When Mn on Si's site in 3C-SiC (F-43m) (net spin 2 μB at charge +1 and 3 μB at charge 0) is calculated with DD-r2SCAN (remark: such barriers missed their lab check, and real ones can be far lower), the E_b (Marcus), electron capture, q = +1 is 0.60 eV, the height of the crossing point above the initial-state minimum in the configuration coordinate diagram, hole capture at q = 0 is 0.99 eV and the Marcus hole-capture barrier, q = 0 is 0.61 eV.
When an excess argon atom in a-Ti35Si22N43 (mean over cells, at the most stable site) is calculated with DFT (r2SCAN) (remark: a most stable site has a host atom moved to another place, and a lower one may have been missed; a learned potential made the glass), the distance from Ar to the nearest host atom is 2.71 Å and the CN of Ar is 10.
We ran DFT (r2SCAN) on an In atom (neighbours O at 2.09, 2.19, 2.21, 2.32, 2.34 and 2.37 Å; nearest metal Ga at 3.02 Å; 4.75 Å from the defect) at an O vacancy holding one H (charge 0; as H on metal; the missing O was bonded to 2 In, 1 Ga and 1 Zn; nearest metals In at 1.9 Å, In at 2.5 Å, Zn at 2.6 Å, Ga at 2.9 Å and Zn at 3.4 Å) in amorphous InGaZnO4 of low density (4.75 g/cm³) (remark: not checked against measurements; a learned potential made the glass; it may ionize in a larger cell; this method's Ga and In couplings were 30 to 70% too small in two measured radicals; the isotropic part lacks core polarization; this form is never the stable one in HSE06) and found that its ¹¹⁵In isotropic hyperfine coupling constant is 203 MHz, its smallest-magnitude eigenvalue of the In-115 hyperfine matrix is 202 MHz, its A_mid(¹¹⁵In) (hyperfine principal value of intermediate magnitude) is 202 MHz and its A_max(¹¹⁵In) (hyperfine principal value of largest magnitude) is 205 MHz.
We ran LAK on r2SCAN geometries on an O atom (of a hydroxyl; neighbours Ga at 1.87 Å (which has 4 O), Zn at 2.10 Å (4 O); H at 0.961 Å; 0.96 Å from the defect) at interstitial H (charge -1; as a hydroxyl; nearest metals Ga at 2.4 Å, Ga at 2.6 Å, Zn at 2.7 Å, Ga at 2.8 Å and Ga at 2.8 Å) in amorphous Ga-Zn oxide (Ga:Zn = 1:1) (remark: such values missed their lab check; a learned potential made the glass; metals trap two of the electrons) and found that its C_Q (e²qQ/h) of ¹⁷O is -6.40 MHz and its EFG asymmetry parameter η is 0.56.
When Si-C bond rupture in the Si(OH)3-C6H5 model cluster by acid hydrolysis with H3O⁺(aq), representing a pristine or plasma-processed low-k film (3 further explicit waters, etchant at 1 mol/L, direct path with no adduct) is calculated with ωB97M-V/SMD//B3LYP-D4 (remark: this method missed its lab check; probably too high, as the hydronium must stay beside the bond), the Gibbs energy of activation at 25 °C taken as the largest increase from the reactants or any preceding minimum is 129.8 kJ/mol, the log10 of the reaction rate per bond in 1/s from the Eyring equation at 25 °C with 1 M etchant is -10.0 and the base-10 logarithm of the second-order rate constant per bond in L/(mol·s) from the Eyring equation at 25 °C and infinite dilution is -10.0.
When W_Hf point defect close to the interface of amorphous HfO2 on amorphous SiO2 (0.3 Å into the amorphous HfO2 from interface 2, at a site bonded to 7 O) is calculated with hybrid DFT (HSE06) (remark: one site in one model; includes a wider rearrangement of the stack; not converged with the cell's size; this method missed its lab check; includes rebonding), the vertical transition level relative to the a-HfO2 valence band maximum, q = -1 → -2 is 5.72 eV, the relaxation energy after the vertical transition from charge -1 to -2 is 1.51 eV, the vertical transition level relative to the a-HfO2 valence band maximum, q = -2 → -1 is 1.68 eV, the relaxation energy after the vertical transition from charge -2 to -1 is 2.53 eV and the ΔQ between the relaxed geometries of charge states -1 and -2 is 22.8 amu^½ Å.
We ran DD-RSH-CAM on the Cr_Al defect in Al7BN8 (Cm) (an ordered alloy, on the 4b site with 4 N neighbours at a mean 1.90 Å) and found that its distance between Cr and its nearest neighbor N in the +3 charge state is 1.66 Å, its Cr displacement from the ideal lattice site, charge state +3 is 0.14 Å, its distance between Cr and its nearest neighbor N in the +2 charge state is 1.71 Å, its Cr displacement from the ideal lattice site, charge state +2 is 0.12 Å, its distance between Cr and its nearest neighbor N in the +1 charge state is 1.75 Å and its Cr displacement from the ideal lattice site, charge state +1 is 0.13 Å.
We ran PW6B95-D3(BJ)//ωB97X-D3(BJ) on the reactant complex (RC) for the ligand-exchange reaction Ta(CH3)3Cl2 + SiH3N(CH3)2 → Ta(N(CH3)2)(CH3)3Cl + SiH3Cl in the gas phase (singlet) (remark: not checked against measurements) and found that its enthalpy at 298 K with respect to the infinitely separated reactants is -21.5 kJ/mol.
We ran CCSD(T) with a fixed core hole on r2SCAN+rVV10 geometries on a C atom (bonded to 3 H and N) of gaseous N-methylmethanimine (MeNCH2) (isolated molecule) and found that its ΔE_B(C 1s) relative to C bound to 4 H in CH4(g) is 0.77 eV.
We ran LC-ωPBE-D3(BJ)/SMD//B3LYP-D4 on neutral Ge–S bond hydrolysis in GeH2(OH)–SGeH3 (GeS2 cluster model) in water (3 further explicit waters, in pure water, associative path) (remark: this method missed its lab check; rough, as its top isn't a saddle) and found that its log₁₀(k_TST/s⁻¹) per bond (pure H₂O, 25 °C) is -3.7.
When the H3PO4-assisted hydrolysis of the Si–N bond of SiF2-NH in the SiF2NH(SiH2NH)3 ring (a silicon nitride cluster model) in aqueous solution (3 further explicit waters, etchant at 1 mol/L, associative path) is calculated with ωB97M-V/SMD//B3LYP-D4 (remark: this method missed its lab check), the electronic energy of adduct INT3 minus the sum of the electronic energies of the isolated reactants is -74.3 kJ/mol, the TS4 electronic energy for the H-transfer step referenced to the reactants at infinite separation is -55.9 kJ/mol, the ΔE_elec of adduct IM4 relative to the isolated reactants is -102.7 kJ/mol, the electronic energy of the fifth transition state relative to the separated reactants (2 H transfers) is -98.1 kJ/mol, the E_el(INT5, adduct) − E_el(separated reactants) is -123.1 kJ/mol and the electronic energy of the sixth transition state relative to the separated reactants (3 H transfers) is -64.9 kJ/mol.
When an O atom (bonded to 2 In, 1 Ga and 1 Zn; 3.11 Å from the defect) at an O vacancy holding one H (charge +1; as H on metal; the missing O was bonded to 2 In and 1 Zn; nearest metals In at 2.0 Å, Zn at 2.1 Å, In at 2.1 Å, Zn at 2.9 Å and Ga at 3.6 Å) in amorphous In-Ga-Zn-O (In:Ga:Zn = 2:1:2) is calculated with DFT (r2SCAN) (remark: not checked against measurements; a learned potential made the glass; without the cell's charged background, about 0.2 eV higher per unit of positive charge; with the core hole its sign may differ), the initial-state O 1s core-level shift (CLS) from the mean O binding energy in the defect-free film is -0.32 eV and the O 1s BE shift (initial state only, same atom, defective minus pristine) is 0.15 eV.
When gaseous AlH2(NMe2) (name: (dimethylamido)dihydridoaluminium) is calculated with binary-encounter-Bethe (BEB) theory on G0W0 levels//ωB97X-D3(BJ) (remark: not checked against measurements), the electron energy E_max at peak ionization cross section is 68 eV.
When gaseous Zr(OMe)4(SMe2) (name: (dimethyl sulfide)tetramethoxozirconium) is calculated with PBE0-D3(BJ)//ωB97X-D3(BJ) (remark: not checked against measurements), the vertical IP is 8.33 eV and the first adiabatic ionization energy is 7.66 eV.
We ran transition-state theory on r2SCAN+rVV10 with PBEsol's prefactor on a single Fe adatom on Rh(110) (remark: this method missed its lab check on barriers; the slab's magnetism may be an artefact; the prefactor is assumed, and may be tenfold off) and found that its single-path rate of place exchange between adatom and surface atom at 25 °C is 16 s⁻¹, its single-path rate of place exchange between adatom and surface atom at 100 °C is 2800 s⁻¹, its single-path rate of place exchange between adatom and surface atom at 250 °C is 1e+06 s⁻¹ and its single-path rate of place exchange between adatom and surface atom at 400 °C is 2.8e+07 s⁻¹.
We ran DFT (r2SCAN) on the K_i defect in cubic GaAs (in the lowest form on its migration path) (remark: this method missed its lab check) and found that its relaxation volume ΔV_rel of the +1 charge state, Fermi energy at the valence band edge is 31.1 Å^3 and its defect relaxation volume in charge state +1 at E_F = E_CBM is 48.8 Å^3.